First-principles data

## In5GaP3As3 (Pm)
r2SCAN meta-GGA results
unit cell dimension a: 7.269 Å
b-axis length: 4.190 Å
length of lattice vector c: 10.28 Å

## ZnBi2F8 (C2/m), (010) surface, 3.7 Å film
HISS results
conduction band minimum below the vacuum level: 2.99 eV

## NbVAl6 (P4/mmm), neutral vacant aluminum site (Va(Al)) (next to 8 Al and 4 V), simulation box of 32 atoms
r2SCAN meta-GGA results
mean outward relaxation of the nearest neighbours around the defect: -0.016 Å
maximum atomic displacement in the host lattice: 0.078 Å

## Pt2NiZn (I4/mmm), (1 0 0) surface, d_slab = 3.9 Å
r2SCAN meta-GGA results
work function Φ: 5.08 eV

## Zn2CdTe3 (Cmc2_1), (1 0 0) surface, d_slab = 19.7 Å
bond-order (force field) results
surface energy: 0.71 J/m²

## TaMo6 (R-3m)
GGA-PBEsol results
heat of formation: -0.08 eV atom⁻¹

## Ti3C2O (C2/m), vanadium substituting for titanium (site 1 of 2), on 1 of 18 sublattice sites
HSE06 hybrid DFT results
energy of substitution: 1.20 eV

## zinc-blende BeSe, phosphorus substituting for beryllium (P(Be)), on 1 of 27 sublattice sites
HSE06 hybrid DFT results
remark: doubtful: the run may have ended in a false, metastable or unconverged electronic or spin state
calculated max. energy gap near E_F: 1.338 eV
calculated HOMO-LUMO energy gap ΔE_HL: 0.000 eV
total magnetic moment per cell: 0.250 Bohr magnetons
maximum atom-resolved spin moment: 0.095 Bohr magnetons
experiment: undoped BeSe (F-43m): band gap = 4.2 eV

## SrCuO4 (P-1), (001) surface, 18.4 Å film
HSE06 hybrid DFT results
calculated band gap E_g: 0.00 eV

## LaPtAs (P6_3/mmc), silver substituting for platinum (Ag(Pt)), on 1 of 8 sublattice sites
DFT-LDA results
remark: doubtful: it includes the strain energy of another functional's geometry
energy of substitution: 1.45 eV

## LuScTa2O8 (C2)
r2SCAN meta-GGA results
unit cell dimension a: 6.848 Å
b-axis length: 10.72 Å
length of lattice vector c: 4.992 Å
crystal density: 8.547 g/cc
mean distance to the closest neighbouring atom: 1.953 Å
avg. distance from Lu to its 8 NNs: 2.308 Å

## Pb2CdTe3 (Immm), (0 0 1) surface, d_slab = 6.6 Å
SCAN+rVV10 results
calculated band gap E_g: 0.00 eV

## Ti2Pt2SSe7 (P3m1), chlorine substituting for selenium (Cl(Se)) (site 6 of 7), on 1 of 21 sublattice sites
r2SCAN+D3(BJ) results
average DOS within approximately ±0.4 eV of the Fermi level: 0.345 states/eV per atom

## ZrGe (Cmcm), (0 1 0) surface, d_slab = 15.1 Å
HSE06 hybrid DFT results
average DOS within approximately ±0.2 eV of the Fermi level: 0.428 states/eV per atom

## InGaWO6 (P-42_1m), (1 0 0) surface, d_slab = 9.4 Å
r2SCAN+rVV10 results
surface energy: 1.30 J/m²

## In2Te (P-3m1), (0001) surface, d_slab = 22.1 Å
HSE06 hybrid DFT results
remark: doubtful: it includes the strain energy of another functional's geometry
surface energy: 0.24 J/m²

## Mg2ZnO3 (P-3m1)
r2SCAN meta-GGA results
unit cell dimension a: 2.989 Å
length of lattice vector c: 7.302 Å

## AuAg5Te8 (I-4), neutral interstitial silver (Ag(i)), simulation box of 28 atoms
DFT-LDA results
calculated HOMO-LUMO energy gap ΔE_HL: 0.000 eV

## Fe3Co2 (I4/mmm), neutral Fe vacancy (next to 4 Co and 4 Fe), 25-atom cell
PBEsol+DMFT results
largest local d moment surviving at long times in the paramagnet: 2.416 Bohr magnetons
largest instantaneous d-electron local moment: 2.680 Bohr magnetons

## NiRhF6 (P312), (11-20) surface, d_slab = 9.5 Å
GGA-PBEsol results
remark: doubtful: the smearing may have much effect on the result
net magnetization: 0.37 μ_B/atom

## RhAg2F8 (C2/m), (1 0 0) surface, d_slab = 9.6 Å
HSE06 hybrid DFT results
calculated band gap E_g: 0.00 eV

## LiIrPb2O6 (R3), platinum substituting for lithium (Pt(Li)), on 1 of 4 sublattice sites
r2SCAN meta-GGA results
average DOS within approximately ±0.4 eV of the Fermi level: 0.402 states/eV per atom

## LaPt2ZnSi (P4/nmm)
r2SCAN meta-GGA results
heat of formation: -1.05 eV atom⁻¹

## CoPtNiAl (R3m), (11-20) surface, d_slab = 6.7 Å
HSE06 hybrid DFT results
net magnetization: 0.73 μ_B/atom